Calculated properties

With PBEsol ΔSCF on r2SCAN+rVV10 geometries, we obtain for a C atom (in C6H14O2Ti; bonded to 3 H and C; 3.6 Å above the adsorbate-free surface's top heavy atom; one of 2 alike) of the adsorbed product of the step O-H* + O-Ti(OiPr)3* → (O)2Ti(OiPr)2* + iPrOH (earlier: Ti(OiPr)4 binds at O-H and loses OiPr as iPrOH) on (-111)-oriented monoclinic HfO₂ after surface hydroxylation (2.3 × 10¹⁴ terminal and 2.3 × 10¹⁴ bridging OH groups/cm²) (coverage 0.76 per nm²) (remark: not checked against measurements; the product may have lower forms) a core-level C 1s binding-energy shift (relative to C bonded to 3 H and C in gaseous Ti(OiPr)4) of -0.18 eV.
With HSE06 ΔSCF on r2SCAN+rVV10 geometries, we obtain for a C atom (in C2H5OSb; bonded to 2 H, O and C) of the adsorbed product of the step O-Sb(OEt)2* + H → O-Sb(OEt)* + EtOH (earlier: Sb(OEt)3 binds at O-H and loses OEt as EtOH) on SiO₂(101) (α-cristobalite, single SiOH: 4.9 nm⁻²) (coverage 0.61 per nm²) (remark: not checked against measurements; the product may have lower forms; less sure, as electrons probably drifted into a level that the hole pulls down) a core-level C 1s binding-energy shift (relative to C bonded to 2 H, O and C in gaseous Sb(OEt)3) of -0.37 eV.